Simulation summary

crystal & symmetry & method & result \\
\hline
LaRu₂SbN & Cmcm & r2SCAN & field gradient Vzz (La) 2.54 ×10²¹ V/m²; field gradient's asymmetry (La) 0.41; quadrupole coupling size (La) 12.6 MHz; highest NQR line (La) 2.66 MHz; field gradient Vzz (Ru) 3.88 ×10²¹ V/m²; field gradient's asymmetry (Ru) 0.37 \\
intermetallic Ti₃TaRh₄ & Pmma & r2SCAN & field gradient Vzz (Ta) -2.39 ×10²¹ V/m²; field gradient's asymmetry (Ta) 0.59; quadrupole coupling size (Ta) 183 MHz; highest NQR line (Ta) 37.8 MHz \\